{"compound": "HfSnO4", "space_group": "Cmmm", "method": "MACE-MPA-0 (machine-learned potential)", "E_form [eV per atom]": -2.7}
{"compound": "IrCu5", "space_group": "C2/m", "method": "PET-OMat-S (machine-learned potential)", "E_form [eV per atom]": 0.1}
{"compound": "WMoGe2Si2", "space_group": "Amm2", "method": "PET-OMAD-S (machine-learned potential)", "E_form [eV per atom]": -0.3}
{"compound": "NiIn2", "space_group": "I4/mcm", "method": "SevenNet-l3i5 (machine-learned potential)", "E_form [eV per atom]": -0.2}